Computed values

Ba2PtGa7 in P-4m2; r2SCAN meta-GGA; lightness in the CIE L*a*b* color space: 82; CIE 1976 a* coordinate: 0.00; colour coordinate b*: 3; CIELAB chroma: 3
orthorhombic Al5Ag5Ba2 in Amm2; r2SCAN meta-GGA; lightness in the CIE L*a*b* color space: 80; CIE 1976 a* coordinate: 1; colour coordinate b*: 0.00; CIELAB chroma: 1
tetragonal ordered Ba0.5Ca0.5Au in P4/mmm; r2SCAN meta-GGA; lightness in the CIE L*a*b* color space: 63; CIE 1976 a* coordinate: 20; colour coordinate b*: 1; CIELAB chroma: 20
monoclinic GaAu4Ba in C2/m; r2SCAN meta-GGA; lightness in the CIE L*a*b* color space: 85; CIE 1976 a* coordinate: -2; colour coordinate b*: 7; CIELAB chroma: 7
RhPdSb4 in P21/c; r2SCAN meta-GGA; lightness in the CIE L*a*b* color space: 82; CIE 1976 a* coordinate: -1; colour coordinate b*: 2; CIELAB chroma: 3
SrIr2Ga2 in Fddd; r2SCAN meta-GGA; lightness in the CIE L*a*b* color space: 72; CIE 1976 a* coordinate: 1; colour coordinate b*: -3; CIELAB chroma: 3
ScZrGa2 in Amm2; r2SCAN meta-GGA; lightness in the CIE L*a*b* color space: 73; CIE 1976 a* coordinate: 2; colour coordinate b*: 8; CIELAB chroma: 8
Sc2Pt4GaGe in Amm2; r2SCAN meta-GGA; lightness in the CIE L*a*b* color space: 76; CIE 1976 a* coordinate: -1; colour coordinate b*: 3; CIELAB chroma: 3
orthorhombic Y3GeTe2 in Immm; r2SCAN+rVV10; lightness in the CIE L*a*b* color space: 65; CIE 1976 a* coordinate: -1; colour coordinate b*: 3; CIELAB chroma: 3
orthorhombic Ga2PtRh3 in Pmc2_1; r2SCAN meta-GGA; lightness in the CIE L*a*b* color space: 84; CIE 1976 a* coordinate: -1; colour coordinate b*: 5; CIELAB chroma: 5
rhombohedral Zn3Cu4 in R-3; r2SCAN meta-GGA; lightness in the CIE L*a*b* color space: 95; CIE 1976 a* coordinate: -12; colour coordinate b*: 51; CIELAB chroma: 52
monoclinic PtPd3Sc in C2/m; r2SCAN meta-GGA; lightness in the CIE L*a*b* color space: 79; CIE 1976 a* coordinate: 0.00; colour coordinate b*: 0.00; CIELAB chroma: 0.00